Simulation summary

| Formula | Space group | System | Theory | Remark | Result |
|---|---|---|---|---|---|
| Sr4Hf3O10 | I4/mmm, No. 139 | - | PBEsol | - | volume 14.2 Å³/atom |
| TaNbWMo | F-43m, No. 216 | +2.25% uniaxial strain along [001] | MS1 | - | volume 16.7 Å³/atom |
| CmCl3 | P63/m, No. 176 | +1.2% shear strain between [11-20] and [1-100] | r²SCANh | - | highest spin moment of any atom 6.558 μ_B |
| K2Sb2SSe3 | P1 | - | SevenNet-l3i5 (machine-learned potential) | - | volume 34.2 Å³/atom |
| Mg2Be3SSe4 | R3m, No. 160 | - | PET-OMat-S (machine-learned potential) | - | volume 20.3 Å³/atom |
| Au6InGe | Cmmm, No. 65 | - | LDA | - | DOS near EF (about ±0.4 eV) 0.326 states/eV per atom |
| Ag2HfSO6 | Fm-3m, No. 225 | at 10 GPa | PBEsol | - | conduction-band effective mass 0.33 m_e |
| MgWMn2B4 | Pmmm, No. 47 | - | HSE06 | - | compression modulus 202 GPa |
| CoCu | P3m1 | at 2 GPa | MEAM (force field) | - | volume 11.4 Å³/atom |
| La2Pd4Pt2Si | C2/m, No. 12 | - | vdW-DF3-opt2 | - | DOS near EF (about ±0.2 eV) 0.409 states/eV per atom |
| Pt2Si3 | P63/mmc, No. 194 | +1% uniaxial strain along [11-20] | PBEsol | - | reflectivity at 589 nm 48.51 %; RI at 589 nm 2.975; optical constant k at λ = 589 nm 2.704; optical constant k at λ = 193 nm 2.055 |
| CrRuFe2 | P4/mmm, No. 123 | +0.8% uniaxial strain along [110] | AM05+SOC | doubtful | net magnetization 0.39 Bohr magnetons per atom |